wurtzite aluminum nitride, point defect As_N, 1 in 18 by HSE06@PBE → calculated widest gap near the Fermi level 3.868 eV, calculated gap between filled and empty levels 3.868 eV; vs expt.: undoped AlN (wurtzite, P63mc): band gap 6.2 eV (300 K, direct)
HfZrTiSiO8 in P2 by DFT (PBEsol) → formation energy -3.19 eV per atom
NiSO in R3m, 2D slab, 1 layer by PBE+D2 (remark: doubtful: it includes the strain energy of another functional's geometry) → formation energy -0.27 eV per atom
ordered Sn0.5Si0.5O2 in P-421m by MACE-MPA-0+D3(BJ) (machine-learned potential) → formation energy -2.31 eV per atom
Pd4SeS7 in R3 by DFT (PBE) → density 5.611 g/cm³, mean distance to the nearest neighbour 2.227 Å, lattice constant a 8.470 Å, lattice constant c 10.42 Å, mean distance from Se to its 4 nearest neighbours 2.484 Å, mean distance from S to its 4 nearest neighbours 2.423 Å
ordered In0.5Ga0.5N in R-3m by SevenNet-0 (machine-learned potential) → volume 11.6 Å³ per atom
Ba2CaB2O6 in C2/m by HSE06@PBE → calculated smallest direct gap 5.999 eV
LiAg, (110) slab, about 11 Å thick, with Gd for the outermost Li by r2SCAN meta-GGA → magnetic moment 1.58 μB per atom
B2 ZrRu (1 1 0) surface, 18.3 Å film by DFT (PBE) → work function 4.27 eV
Cs4CdPb3Br12 in Im-3m by PET-OMat-S (machine-learned potential) → shear modulus (Hill average) 7.90 GPa, Young's modulus (Hill average) 20.95 GPa, highest zone-centre vibration of the computed cell 162.0 cm⁻¹, Poisson's ratio (Hill average) 0.326, longitudinal speed of sound in a polycrystal 2.616 km/s, transverse speed of sound in a polycrystal 1.329 km/s
Ti3Ta3Ru4Cu2 (10-10) surface in P-3m1, 3.8 Å film by DFT (PBE) → surface energy 2.29 J/m²
ordered Si0.5Ge0.25Sn0.25 in P3m1, point defect Vac_Sn^×, 36-atom cell, from the pure elements by DFT (PBEsol) (remark: doubtful: it includes the strain energy of another functional's geometry) → formation energy 1.25 eV
TiSi (titanium monosilicide) in Cmmm, (1 0 0) face, 7.3 Å film by BLYP (remark: doubtful: it includes the strain energy of another functional's geometry) → surface energy 0.93 J/m²
CuIn2O4 in I41/amd, neutral Li interstitial, 28-atom cell, from the pure elements by PET-OMat-S (machine-learned potential) → formation energy -2.63 eV
ordered CsCl0.5I0.5 in R-3m by DFT-LDA → lattice constant a 4.990 Å, lattice constant c 24.79 Å, density 3.989 g/cm³, mean distance to the nearest neighbour 3.478 Å, shortest distance between two atoms 3.405 Å
ordered Hg0.5Zn0.5Te (11-20) surface in P3m1, 4.5 Å film by DFT (PBEsol) → electron affinity 3.50 eV
HfTi2Ni3Sn3 in Imm2 by SevenNet-0 (machine-learned potential) → shear modulus (Hill average) 40.22 GPa, Young's modulus (Hill average) 109.5 GPa, highest zone-centre vibration of the computed cell 218.5 cm⁻¹
ordered In0.75Ga0.25Sb in P-43m by DFT (PBE) → volume 34.8 Å³ per atom
WMoN in P2/m by RPBE → density of states within about 0.2 eV of the Fermi level 0.559 states/eV per atom
CdZnO2 in P4/mmm, (110) surface, 6.8 Å film by DFT (PBEsol) → work function 4.82 eV
NbWMo in Fmm2 by DFT (PBEsol) → lattice constant a 3.175 Å, lattice constant b 4.513 Å, lattice constant c 13.48 Å, density 12.82 g/cm³, mean distance to the nearest neighbour 2.715 Å, shortest distance between two atoms 2.693 Å
Y2Se3, neutral Se vacancy (6-fold site) in a sheet, 35-atom cell, Y-rich by DFT (PBE) → formation energy 1.17 eV
Al4P2AsSb (11-20) surface in R3m, 8.0 Å film by DFT (PBEsol) → calculated band gap 0.84 eV
orthorhombic SrCuO2 (0 0 1) surface, 6.0 Å film by DFT-LDA → work function 3.54 eV